Calculated properties

We ran HSE06 on r2SCAN geometries on an O atom (bonded to 1 In and 2 Ga; 3.49 Å from the defect) at interstitial H (charge +1; as a hydroxyl; nearest metals Ga at 2.3 Å, Ga at 2.4 Å, Ga at 2.7 Å, Ga at 2.8 Å and In at 2.9 Å) in amorphous In-Ga mixed oxide with a molar In-to-Ga ratio of 1:1 (remark: such values missed their lab check; a learned potential made the glass) and found that its oxygen-17 quadrupolar coupling C_Q is 6.25 MHz. We ran r²SCAN on an In atom (bonded to 7 O; to 6 O without the defect; 3.96 Å from the defect) at an O vacancy holding two H (charge 0; as two H on metals; the missing O was bonded to 2 Ga and 1 Zn; nearest metals Ga at 1.7 Å, Zn at 2.6 Å, Ga at 2.6 Å, Ga at 3.1 Å and Ga at 3.1 Å) in amorphous In-Ga-Zn-O (In:Ga:Zn = 1:2:1) (remark: such values missed their lab check, which had only other elements; a learned potential made the glass; includes a lasting rearrangement of the glass) and found that its C_Q(¹¹⁵In) is -157 MHz and its quadrupole asymmetry parameter η is 0.76. We ran r2SCAN+rVV10 on the reaction Si-O + HCl → Si-Cl + H-O of one molecule with one Si-O bond in densified glassy SiO2 (for one representative 1.63 Å Si–O bond, attacked Si coordinated by 4 O, leaving O by 2 Si, Si–O–Si angle 124°) (remark: the glass is a bond-switching model) and found that its calculated band gap at Γ of the host cell before the molecule is added is 6.13 eV and its calculated Γ-point electronic gap of the cell in the initial state (molecule in place, not yet reacted) is 5.45 eV. When bcc W Σ5 (210)[001] symmetrical tilt grain boundary with Sn impurity (optimal segregation site, A = 0.90 nm² per solute atom) is calculated with r²SCAN, the minimum Sn-W distance from the solute is 2.90 Å, the Bader partial charge of the Sn impurity atom is -0.05 e and the V_Voronoi of the Sn solute is 19.8 Å³. When the reaction 1/2 I2(g) → I(surface) on I/Si(100), coverage 3.4 I nm⁻², adsorbed on the clean p(2×2) buckled-dimer reconstruction (1.18 nm² surface cell) is calculated with r2SCAN+rVV10 (remark: this method missed its lab check on metals), the ΔEr averaged over coverage from 0 to this value is -2.04 eV and the mean energy of reaction for raising the coverage from 1.7 per nm² to this value is -2.04 eV. We ran HSE on a complex of Ca replacing Zr and Ti replacing Zr (Ca_Zr–Ti_Zr) in monoclinic zirconia in #14 (lowest formation energy configuration for each q) (remark: not checked against measurements) and found that its relaxation volume in charge state -2 with the Fermi level at the valence band maximum is 4.2 Å³, its relaxation volume ΔV_rel of the -2 charge state, Fermi energy at the conduction band edge is 5.4 Å³, its change in formation energy per unit tensile biaxial strain in the (001) plane for charge state -2 with the Fermi level at the valence band maximum is -92 meV/% and its strain coefficient of the formation energy for uniaxial stress along [100], tension positive, charge state q = -2, EF = VBM is -93 meV/%. We ran HSE on a complex of Y replacing Hf and Zr replacing Hf (Y_Hf–Zr_Hf) in hafnium oxide in #29 (charge 0, spin 1/2, about C1 symmetry, nucleus: Y with 7 O at 2.15 to 2.43 Å, part of the defect, 4.67 Å from the atom with the most spin) (remark: the electron may be partly the host's own; the isotropic part lacks core polarization) and found that its ⁸⁹Y isotropic hyperfine coupling constant is -2.62 MHz and its anisotropic ⁸⁹Y hyperfine parameter b (A∥ = a + 2b) is -1.62 MHz. When the product complex of the gas-phase ligand exchange SiH(CH3)2(N(CH3)2) + Al(CH3)3 → Si(CH3)3(N(CH3)2) + AlH(CH3)2 (singlet spin state) is calculated with ωB97M-V//ωB97X-D3(BJ) (remark: not checked against measurements), the enthalpy relative to the separated reactants at 298 K is -115.0 kJ mol⁻¹. When a single adatom of Co on Al(111) with one quarter of its top-layer sites taken by Pt is calculated with r2SCAN+rVV10 (remark: a lower site may have been missed; the adatom is metastable, as it's lower once it enters or rearranges the surface; functionals disagree on its spin; the added element's arrangement is assumed), the d_min(adatom–Al) at the lowest-energy adsorption site is 2.43 Å, the adatom height at the lowest-energy site, relative to the outermost atom of the clean surface is 1.79 Å and the magnitude of the adatom's Hirshfeld magnetic moment (spin only) at the lowest-energy site is 2.05 μB. We ran r2SCAN on HSE06 geometries on a complex of Ge replacing Al and Hf replacing Al (Ge_Al–Hf_Al) in wurtzite aluminum nitride (charge -1, spin 1/2, about Cs symmetry, nucleus: N with 3 Al at 1.88 to 1.90 Å and 1 Ge at 2.00 Å, 4.11 Å from the atom with the most spin, mean of 2 alike) (remark: in a test radical the isotropic part was over 25% off the all-electron value) and found that its ¹⁴N Fermi contact hyperfine constant is 16.7 MHz and its ¹⁴N anisotropic hyperfine constant b (A∥ = a + 2b) is 1.52 MHz. When N replacing O (N_O) in MgZnO2 in #26 (ordered alloy, substitution at a 2a site surrounded by 2 magnesium and 2 zinc atoms, on average 1.98 Å away) is calculated with r2SCAN with HSE06 band edges (remark: this method missed its lab check on levels), the no-phonon line energy for hole trapping by the defect in charge state -1 is 2.42 eV, the Franck-Condon shift dFC for capture of a hole by a center of charge -1 is 0.73 eV, the average phonon energy for hole capture in charge state -1 is 56 meV, the lower bound on the Huang–Rhys factor S for hole capture in charge state -1 is 13.0, the classical barrier for nonradiative hole capture in charge state -1 is 0.98 eV and the full width at half maximum of the emission band at 300 K for hole capture at charge -1 is 0.53 eV. When a free-standing (010) film of 6 cation layers cut from polar orthorhombic (Pca21) ZrO2 (polar axis c, 2×1 cell, bare, doped with 2 Al for Zr and 1 O vacancy per 54 Å² cell, dopants in the outermost cation layer) is calculated with PBEsol on r2SCAN+rVV10 geometries (remark: not checked against measurements), the dissolution energy of α-Al₂O₃ in the host, with monoclinic ZrO2 expelled is 0.265 eV per Al and the change in E_vac(dopant side) − E_vac(far side) due to doping is -0.52 eV. When SiH3SiH2SiH2 adsorbed on Si-terminated TaSi2(10-12) precovered with 7.9 CH3O per nm² (1.53 nm² cell) is calculated with optB88-vdW//rev-vdW-DF2 (remark: the same calculation in rev-vdW-DF2 missed its lab check on clean surfaces; the surface itself rearranges; the layer rearranges into a lower form than its reference; an adsorbed state may be short-lived; the layer has a lower arrangement that the search missed; the search may have missed a lower arrangement of the layer; may include a further rebuilding of the surface), the change in adsorbate binding energy from the clean surface (positive = weakened, negative = strengthened) is 1.11 eV. When the band of the N-H stretch of weakly hydrogen-bonded NH bonded to two Si (2 modes per cell) at the reacting site before the step N-H* + B2H6 → N-B2H5* + H2 on β-Si3N4(0001) with NH2 and NH coverages of 6.0 and 6.0 nm⁻² (cell area 1.5 nm²) is calculated with GGA-PBEsol (remark: not checked against measurements), the infrared intensity I⊥ (per cell, field perpendicular to the surface plane) is 37 km/mol. When Ti diffusion via vacancies in OsAl in #221 (on the Al sublattice, in a pair with one Al vacancy) is calculated with optB86b-vdW on r2SCAN geometries (remark: the same calculation in r2SCAN missed its lab check), the extrinsic diffusion activation energy (fixed vacancy concentration) is 4.20 eV. We ran rev-vdW-DF2 on CHCCHC* dissociation into CHCCH* and C* on Rh(100) and found that its stretched C–C distance of the dissociating bond in the transition state is 1.89 Å, its ν_imag of the transition state (magnitude, slab frozen) is 313 1/cm, its net atomic Bader charges summed over the adsorbate in the transition state is -0.77 e and its E_ZPE(TS) − E_ZPE(IS) is -0.06 eV. We ran LAK on r2SCAN geometries on MgZnO2 (Pmc2₁) with 12.5% Al substitution for Zn (2.6×10²¹ cm⁻³) (long-range-ordered alloy, regularly spaced neutral dopants, constrained to the pristine r2SCAN cell, no SO coupling) (remark: the same calculation in HSE06 missed its lab check) and found that its EF − EV is 4.400 eV, its increase in the optical gap ΔEg,opt is 1.572 eV, its optical effective mass of electrons m*_opt is 0.603 m_e and its unscreened plasma frequency is 2.46 eV. We ran GGA-PBEsol on the band of the antisymmetric C-H stretch of CH3 bonded to N (the lower in wavenumber of 2 such; 2 modes per cell) at the reacting site after the step Hf(NMe2)4 → Hf(NMe2)3* + NMe2* on bare Ge(100), with buckled dimers (p(2×2)) (1.3 nm² cell) (remark: not checked against measurements; another conformer than in r2SCAN+rVV10; the product may have lower forms) and found that its infrared intensity I⊥ (per cell, field perpendicular to the surface plane) is 22 km/mol. When an In atom (bonded to 4 O; to 5 O without the defect; 2.41 Å from the defect) at an O vacancy (charge +2; the missing O was bonded to 3 In; nearest metals In at 2.1 Å, In at 2.2 Å, In at 2.4 Å, Ga at 3.2 Å and In at 3.3 Å) in InGaZnO4 in the amorphous phase is calculated with r²SCAN (remark: not checked against measurements; a learned potential made the glass; without the cell's charged background, about 0.2 eV higher per unit of positive charge; with the core hole its sign may differ), the initial-state In 1s core-level binding energy shift relative to the In average in the defect-free film is 0.53 eV and the ΔEB(In 1s, initial state) with respect to the same site in the defect-free cell is 0.76 eV. When an In atom (bonded to 5 O and 1 H; to 5 O without the defect; 2.22 Å from the defect) at interstitial H (charge -1; as H on metal; nearest metals In at 1.8 Å, In at 2.2 Å, Ga at 2.7 Å, Zn at 2.8 Å and Ga at 2.9 Å) in amorphous In-Ga-Zn-O (In:Ga:Zn = 2:1:2) is calculated with HSE06 on r2SCAN geometries (remark: such values missed their lab check, which had only other elements; a learned potential made the glass; usually not the lowest form at this charge), the C_Q(¹¹⁵In) is -127 MHz. When N at a subsurface interstitial site of Si-terminated MnP-structured RhSi(011) (axes b < a < c, weakest-bound N of an adlayer of 10.1 atoms/nm² (8 per cell) moved into its most stable site no more than 2.15 Å below the surface, other N atoms left on the surface) is calculated with rev-vdW-DF2 (remark: a whole plane shifted sideways, so it may depend on the slab's size; in this small cell a structure with slid planes lies lower), the maximum displacement d_max of any host atom in response to all N in the supercell is 1.25 Å and the total strain energy of the substrate in the simulation cell, arising from all its N atoms is 6.79 eV. When a Ga atom (bonded to 5 O; to 4 O without the defect; 2.50 Å from the defect) at an O vacancy (charge +2; the missing O was bonded to 3 Ga; nearest metals Ga at 1.7 Å, Ga at 2.1 Å, Ga at 2.2 Å, Ga at 2.5 Å and Ga at 3.3 Å) in amorphous In-Ga mixed oxide with a molar In-to-Ga ratio of 1:5 is calculated with r²SCAN (remark: such values missed their lab check; a learned potential made the glass), the ⁷¹Ga quadrupole coupling constant (C_Q) is -10.3 MHz and the quadrupole asymmetry parameter η is 0.46. When a Hf atom (bonded to 3 N and C, and to 2 O of the surface) of intact adsorbed HfCp(NMe2)3 on pristine β-Ga2O3(010) (surface concentration Γ = 0.73 nm⁻²) is calculated with r2SCAN on r2SCAN+rVV10 geometries (remark: the surface is metastable, as it has a lower form; partly dissociated, with a bond stretched by over 18%; a bond of the surface opens), the ground-state partial charge on Hf from Bader analysis is 2.48 e, the QTAIM charge of Hf in the presence of the core hole, including the hole's charge is 2.44 e and the core-hole-induced increase in the adsorbate's Bader electron count (overestimates CT) is 0.39. We ran DD-PBE0 on HSE06 geometries on a complex of Fe replacing Ga and Ge replacing Ga (Fe_Ga–Ge_Ga) in wurtzite gallium nitride in #186 (charge +1, spin 5/2, about Cs symmetry, nucleus: Ga with 4 N at 1.94 to 1.95 Å, 3.19 Å from the atom with the most spin, mean of 2 alike) (remark: the isotropic part lacks core polarization) and found that its isotropic hyperfine parameter a(⁶⁹Ga) is 7.00 MHz and its b(⁶⁹Ga) (axial hf term, A∥ = a + 2b) is 1.08 MHz. We ran r²SCAN on a Zn atom (bonded to 4 O; 3.87 Å from the defect) at an O vacancy holding two H (charge 0; as two H on metals; the missing O was bonded to 4 Zn; nearest metals Zn at 1.6 Å, Zn at 1.8 Å, Zn at 2.3 Å, Zn at 2.6 Å and Zn at 3.4 Å) in amorphous Ga-Zn mixed oxide with a molar Ga-to-Zn ratio of 1:2 (remark: not checked against measurements; a learned potential made the glass; with the core hole its sign may differ) and found that its initial-state Zn 1s core-level binding energy shift relative to the Zn average in the defect-free film is -0.32 eV and its ΔEB(Zn 1s, initial state) with respect to the same site in the defect-free cell is -0.48 eV. We ran GGA-PBEsol on N transport along the Σ11 (113)/[1-10] symmetric tilt grain boundary in face-centred cubic Cu (remark: the same calculation in r2SCAN missed its lab check) and found that its energy difference between substitutional N and the most stable state of N there is 0.84 eV and its relative energy of interstitial N, referenced to the most stable N state there is 0.00 eV. We ran HSE06 on r2SCAN+rVV10 geometries on ZB ZnO containing 25% sodium and 25% aluminum (cation basis) (fully relaxed, single Zn24Na12Al12O48 SQS) (remark: not checked against measurements) and found that its energy relative to the wurtzite phase is 33.9 meV per formula unit. We ran r2SCAN+rVV10 on ZB Al0.67Sc0.33N containing 4.17% zinc and 4.17% silicon (cation basis) (fully relaxed, single Al28Sc16Si2Zn2N48 SQS) (remark: not checked against measurements) and found that its a-axis lattice constant is 4.529 Å. We ran DD-PBE0 on HSE06 geometries on an interstitial Cr atom (Cr_i) in zinc-blende SiGe (an ordered alloy, charge +1, spin 5/2, about Td symmetry, nucleus: Cr with 4 Si at 2.51 Å and 6 Ge at 2.81 to 2.82 Å, part of the defect and with the most spin) (remark: transition-metal guests' couplings missed their lab check; the orbital term is left out, and may be large) and found that its A_iso(⁵³Cr) is 15.9 MHz and its ⁵³Cr dipolar hyperfine coupling A_dip (A∥ = A_iso + 2A_dip) is 0.00 MHz. When TiO(ads) → Ti(ads) + O(ads) on mixed N/Ti-terminated TiN(100) is calculated with optB88-vdW//rev-vdW-DF2 (remark: this method puts whole depositions too far uphill), the surface reaction energy ΔE, each adsorbate in its own cell is 2.11 eV. When a free-standing (101) slab of tetragonal (P42/nmc) Hf0.5Zr0.5O2 with 3 cation layers (indexing cell 3.6 × 3.6 × 5.2 Å, alternate-plane Hf/Zr order, substitution per face: 4 × (2 F for one O) per 45 Å²) is calculated with r2SCAN+rVV10 (remark: not checked against measurements; it may have no barrier to the lower form; only metastable), the average M–O_4c bond length at the lower-vacuum-level surface is 2.22 Å and the average Bader charge of 4-fold cation-coordinated oxygen at the lower-vacuum-level surface is -1.35 e. When an ordered monolayer of the carboxylic acid C7H5F9O2 (R-COOH → RCOO* + ½ H2, R = 1H,1H,2H,2H-perfluorohexyl) on adsorbate-free Pt(111) surface is calculated with BEEF-vdW on rev-vdW-DF2 geometries (remark: not checked against measurements; a small difference, which magnifies errors), the ΔE per added molecule (2.50 → 3.00 molecules/nm², ΔE < 0 favorable) is -0.6 eV and the ΔE per added molecule (3.00 → 3.75 molecules/nm², ΔE < 0 favorable) is -0.2 eV.